r2SCAN+D3(BJ) gives a neutral vacant sulfur site (VS) (site 2 of 3) in HfZrS₃Te [P3̄m1, #164] (36-atom supercell) a density of states within about 0.4 eV of the Fermi level of 0.360 states/eV per atom.

r2SCAN gives lead on the silicon site (PbSi) in CaIr₂Si [I4₁/amd, #141] (1 out of 8) a density of states within about 0.4 eV of the Fermi level of 0.431 states/eV per atom.

HSE06 gives Sc8Si [I4/mmm] a density of states within about 0.4 eV of the Fermi level of 1.195 states/eV per atom.

HSE06 gives a neutral vacant niobium site (VNb) in Ta₂NbRu [Fm3̄m, #225] (32-atom supercell) a density of states within about 0.4 eV of the Fermi level of 0.594 states/eV per atom.

HSE06 predicts that UNi2Sn [Fm-3m] (remark: doubtful: a missing or small moment may come from starting with too little spin, or none) has a density of states within about 0.4 eV of the Fermi level of 0.464 states/eV per atom.

HSE06 predicts that neutral lanthanum on the yttrium site (LaY) (site 4 of 5) in LaY₁₄Zr [P4/mmm, #123] (32-atom supercell) has a density of states within about 0.4 eV of the Fermi level of 1.328 states/eV per atom.

PBEsol gives a neutral vacant palladium site (VPd) (6-fold site) in Sr₃Pd₇In₂ [C2/m, #12] (36-atom supercell) a density of states within about 0.4 eV of the Fermi level of 0.441 states/eV per atom.

r2SCAN gives MoNi₅ [P6̄2m, #189] a density of states within about 0.4 eV of the Fermi level of 1.095 states/eV per atom.

PBEsol predicts that lithium on the molybdenum site (LiMo) in TaMoN [P4/nmm, #129] (dopant: Li, 6.25%) has a density of states within about 0.4 eV of the Fermi level of 0.319 states/eV per atom.

HSE06 gives a neutral Au vacancy (next to 6 Ag, 3 Au and 3 Sn) in Au3Ag4Sn2 [C2/m] (36-atom cell) a density of states within about 0.4 eV of the Fermi level of 0.266 states/eV per atom.

r2SCAN+SOC predicts that Sc₆RhAs₂ [P31m, #157] has a density of states within about 0.4 eV of the Fermi level of 1.079 states/eV per atom.

PBEsol gives IrPt2Al4 [C2/m] a density of states within about 0.4 eV of the Fermi level of 0.151 states/eV per atom.

SG4 gives Zr3Fe [Cmcm] a density of states within about 0.4 eV of the Fermi level of 1.276 states/eV per atom.

optPBE-vdW predicts that aluminum on the indium site (AlIn) (12-fold site) in YAgIn₅ [P4/mmm, #123] (dopant: Al, 3.33%) has a density of states within about 0.4 eV of the Fermi level of 0.420 states/eV per atom.

HSE06 gives a neutral C-on-N antisite (next to 2 Hf and 4 Nb) in HfNb3C2N2 [Cm] (32-atom cell) a density of states within about 0.4 eV of the Fermi level of 0.282 states/eV per atom.

TASK predicts that Ni9Al2Ga [P4/mmm] has a density of states within about 0.4 eV of the Fermi level of 0.674 states/eV per atom, a spin polarisation near the Fermi level of -60.90 % and a largest spin moment on one atom of 0.350 μB.

HSE06+D3(BJ) predicts that tantalum on the zirconium site (TaZr) in Hf₃ZrS₇Te [P3m1, #156] (1 out of 4) has a density of states within about 0.4 eV of the Fermi level of 0.173 states/eV per atom.

SOGGA gives neutral interstitial oxygen (Oᵢ) in Ir₄Rh [R3̄m, #166] (35-atom supercell) a density of states within about 0.4 eV of the Fermi level of 1.001 states/eV per atom.

LDA gives hafnium on the tantalum site (HfTa) in 2H-TaS₂ (dopant: Hf, 7.14%) (remark: doubtful: the cells may differ in a second way, such as a distortion that only some of them made, so their differences needn't come from the stated change) a density of states within about 0.4 eV of the Fermi level of 0.615 states/eV per atom.

r2SCAN gives Ru3Co4Ge2Si2 [P3m1] a density of states within about 0.4 eV of the Fermi level of 0.742 states/eV per atom, a spin polarisation near the Fermi level of -24.61 % and a largest spin moment on one atom of 2.060 μB.

optB88-vdW gives VWSn [I4/mmm, #139] a density of states within about 0.4 eV of the Fermi level of 0.829 states/eV per atom.

LAK gives LaRh [P2₁/m, #11] a density of states within about 0.4 eV of the Fermi level of 0.437 states/eV per atom.

r2SCAN gives Ru3Al2B2 [Cmmm] a density of states within about 0.4 eV of the Fermi level of 0.387 states/eV per atom.

LDA gives neutral aluminum on the hafnium site (AlHf) in Hf₂Zr₂Al₃ [Cmmm, #65] (28-atom supercell) a density of states within about 0.4 eV of the Fermi level of 0.630 states/eV per atom.

r2SCAN gives neutral palladium on the zirconium site (PdZr) in ZrPtPd₂ [P4/mmm, #123] (32-atom supercell) (remark: doubtful: the average over energy may be far from the value at the Fermi level itself, and can even change the other way) a density of states within about 0.4 eV of the Fermi level of 0.395 states/eV per atom.

r2SCAN predicts that zinc on the aluminum site (ZnAl) (3-fold site) in Ga₂AlN₂As [P3m1, #156] (1 out of 6) has a density of states within about 0.4 eV of the Fermi level of 0.073 states/eV per atom.

PBEsol predicts that a neutral Pd vacancy (next to 10 Au and 2 Pd) in Pd3Au7 [C2/m] (30-atom cell) has a density of states within about 0.4 eV of the Fermi level of 0.395 states/eV per atom.

LDA gives Al substituting for Ga in ZrCu2Ga [Fm-3m] (1 in 8) a density of states within about 0.4 eV of the Fermi level of 0.306 states/eV per atom.

r2SCAN+SOC predicts that a neutral vacant gold site (VAu) (8-fold site) in Y₄Au₃Zn [P4/mmm, #123] (32-atom supercell) (remark: doubtful) has a density of states within about 0.4 eV of the Fermi level of 0.575 states/eV per atom.

r2SCAN gives neutral interstitial hydrogen (Hᵢ) in CaCuF₆ [R3̄, #148] (32-atom supercell) a density of states within about 0.4 eV of the Fermi level of 0.225 states/eV per atom, a spin polarisation near the Fermi level of 98.44 %, a net spin moment of the cell of 5 μB and a largest spin moment on one atom of 0.787 μB.

PBEsol predicts that palladium on the nickel site (PdNi) in Sc₅Ni₂Sn [Fmmm, #69] (1 out of 8) has a density of states within about 0.4 eV of the Fermi level of 1.150 states/eV per atom.

PBEsol gives silicon on the antimony site (SiSb) in Mn₂Ni₉Sb [P4/mmm, #123] (1 out of 4) a density of states within about 0.4 eV of the Fermi level of 0.997 states/eV per atom, a spin polarisation near the Fermi level of 10.70 %, a net spin moment of the cell of 37.58 μB and a largest spin moment on one atom of 3.143 μB.